Calculated properties

## aqueous [Mg(C4H5O6)(H2O)5]⁺, octahedral, singlet, ligand bound by 1 carboxyl O, protonated at alcohol O ×2 and carboxyl O; ligand, in any protonation state: L-tartrate
ωB97M-V/SMD//B3LYP-D4 with no outer waters results
Mg–O(carboxyl) Wiberg bond index: 0.11
magnesium–water Wiberg bond order (WBO): 0.09